Simulation summary

formula; case; functional; remark; result
amorphous SiO2 surface with OH at an areal density of 4.1 nm⁻²; "C atom (in a molecule with no bond to the surface; bonded to 3 H and Si; one of 3 alike) of intact adsorbed SiMe3(NEt2), at a coverage of 0.69/nm²"; r2SCAN on r2SCAN+rVV10 geometries; "one small patch, and a learned potential made the glass; the surface is metastable, as it has a lower form; at best metastable, as a reacted form is lower"; "ground-state Bader charge of C -0.66 e; C Bader charge (core-hole state, incl. hole charge) -1.36 e; gain in QTAIM electron population of the adsorbate due to the core hole (exaggerates the charge transfer) 0.04; peak-to-peak variation of the initial-state carbon 1s shift among like atoms 0.10 eV"
bare Mo(110) slab; C atom (bonded to H, C and S, and to Mo of the surface) of intact adsorbed thiophene, at a coverage of 0.89/nm²; r2SCAN on r2SCAN+rVV10 geometries; at best metastable, as a reacted form is lower; "ground-state Bader charge of C -0.34 e; C Bader charge (core-hole state, incl. hole charge) -1.15 e; gain in QTAIM electron population of the adsorbate due to the core hole (exaggerates the charge transfer) 0.87"